LAK gives HfZr₃O₈ (space group Amm2, No. 38) an electron band mass of 0.91 m₀.
r2SCAN+D3(BJ) gives zinc-blende GaN an electron band mass of 0.17 m₀. Experiment gives it an electron mass of 0.15 m_e (zincblende).
GGA-PBE gives Si₆GeC₅ (space group P31m, No. 157) ((0001) biaxial strain, ε = -2%) an electron band mass of 0.35 m₀.
GGA-PBE gives Ce2TiO6 (space group P-3m1) (on the lattice of Ce2ZrO6) an electron band mass of 8.35 m₀.
PW91 predicts that GeSi₅N₈ (space group I4̄, No. 82) has an electron band mass of 0.70 m₀.
DFT-LDA gives Ba₂LaSbO₆ (space group R3̄, No. 148) an electron band mass of 0.65 m₀.
GGA-PBEsol gives vacancy-ordered double perovskite Cs₂SnCl₆ ((001) biaxial strain, ε = +1.2%) an electron band mass of 0.57 m₀.
GGA-PBEsol gives MgZn₅O₆ (space group R3, No. 146) ((0001)-plane biaxial strain: +2%, cell clamped out of plane) an electron band mass of 0.17 m₀.